Simulation summary

Within DFT (r2SCAN), PtN2 (Pa-3) is found to have a ΔE<sub>f</sub> of 0.35 eV per atom.
Rh3 Sb1 Te2 (Cmcm, orthorhombic) was studied in r²SCAN+rVV10, where its ΔE<sub>f</sub> equals -0.41 eV per atom.
In the lab, NaAlO2 (Pna21) shows a formation enthalpy of -1136 kJ/mol, or -2.9434 eV/atom (298 K). NaAlO2 (Cc) was studied in hybrid DFT (HSE06), where its ΔE<sub>f</sub> equals -2.60 eV per atom.
K1 O2 V1 (R-3m, rhombohedral) was studied in DFT (r2SCAN), where its ΔE<sub>f</sub> equals -2.27 eV per atom.
Within r²SCAN+rVV10, CsK3Mg4F12 (Cmcm) is found to have a ΔE<sub>f</sub> of -3.59 eV per atom.
Ac1 Se1 (Fm-3m, cubic) was studied in r²SCAN+rVV10, where its ΔE<sub>f</sub> equals -2.17 eV per atom.
Within r²SCAN+U, pyrochlore Y<sub>2</sub>Mn<sub>2</sub>O<sub>7</sub> is found to have a ΔE<sub>f</sub> of -2.91 eV per atom.
Within r²SCAN+U, As7 Ba7 Cs1 Cu4 O32 S1 (Pm, monoclinic) is found to have a ΔE<sub>f</sub> of -2.08 eV per atom.
La1 Nb4 S8 (P6<sub>3</sub>/mmc, hexagonal) was studied in DFT (r2SCAN), where its ΔE<sub>f</sub> equals -1.57 eV per atom.
Be3 S2 Se1 (Cmc2<sub>1</sub>, orthorhombic) was studied in hybrid DFT (HSE06), where its ΔE<sub>f</sub> equals -1.10 eV per atom.
Within r²SCAN+rVV10, O12 Pb2 Pt1 Sn3 (P2/c, monoclinic) is found to have a ΔE<sub>f</sub> of -1.41 eV per atom.
Pd2SeBr2 (I-4m2) was studied in DFT (r2SCAN), where its ΔE<sub>f</sub> equals -0.42 eV per atom.
Within r²SCAN+U, O3 Si1 V1 (R-3, rhombohedral) is found to have a ΔE<sub>f</sub> of -2.65 eV per atom.
half-Heusler TiRuSb (F-43m) was studied in DFT (r2SCAN), where its ΔE<sub>f</sub> equals -0.54 eV per atom.
As1 Sb1 Te3 (P3c1, trigonal) (no spin) was studied in r²SCAN+rVV10, where its ΔE<sub>f</sub> equals -0.04 eV per atom.
Li6TlSn8Br24 (C2) was studied in HSEsol, where its ΔE<sub>f</sub> equals -1.02 eV per atom.
Be2 Ir3 Si1 (P-3m1, trigonal) was studied in DFT (r2SCAN), where its ΔE<sub>f</sub> equals -0.75 eV per atom.
Within DFT (r2SCAN), Cu1 Pt2 (P-3m1, trigonal) is found to have a ΔE<sub>f</sub> of -0.12 eV per atom.
Within DFT (r2SCAN), Mo1 N7 Ta6 (P-62m, hexagonal) is found to have a ΔE<sub>f</sub> of -1.23 eV per atom.
In1 Ru2 Ta1 (Fm-3m, cubic) was studied in r²SCAN+rVV10, where its ΔE<sub>f</sub> equals -0.44 eV per atom.
Within DFT (r2SCAN), Ag2 Au5 Cu1 Pt4 (Amm2, orthorhombic) is found to have a ΔE<sub>f</sub> of 0.01 eV per atom.
Within DFT (r2SCAN), K2 Mo1 Te2 (Cmce, orthorhombic) is found to have a ΔE<sub>f</sub> of -0.75 eV per atom.
Wadsley–Roth Nb<sub>9</sub>VO<sub>25</sub> was studied in DFT (r2SCAN), where its ΔE<sub>f</sub> equals -2.86 eV per atom.
Within DFT (PBEsol), Mo5 N29 Ti25 (P4/m, tetragonal) is found to have a ΔE<sub>f</sub> of -1.68 eV per atom.
Cu2 Ge3 I12 Zn2 (C2/m, monoclinic) was studied in r²SCAN+rVV10, where its ΔE<sub>f</sub> equals -0.38 eV per atom.
Within r²SCAN+U, Ca6Ti5H4O14 (P1) (no spin) is found to have a ΔE<sub>f</sub> of -2.82 eV per atom.
Within DFT (r2SCAN), Ba4 Cu5 La2 O14 Ta1 (P4/mbm, tetragonal) is found to have a ΔE<sub>f</sub> of -2.40 eV per atom.
Within DFT (r2SCAN), Ru2 Si2 Th1 (I4/mmm, tetragonal) is found to have a ΔE<sub>f</sub> of -0.99 eV per atom.
Within r²SCAN+rVV10, Ba2 O7 Ra2 (C2/m, monoclinic) is found to have a ΔE<sub>f</sub> of -2.21 eV per atom.
Within DFT (r2SCAN), MgPdAu6 (Fmmm) is found to have a ΔE<sub>f</sub> of -0.25 eV per atom.
Within DFT (r2SCAN), Y<sub>2</sub>CdS<sub>4</sub> thiospinel is found to have a ΔE<sub>f</sub> of -1.95 eV per atom.
Within DFT (r2SCAN), Ru2AlB2 (Cmmm) is found to have a ΔE<sub>f</sub> of -0.38 eV per atom.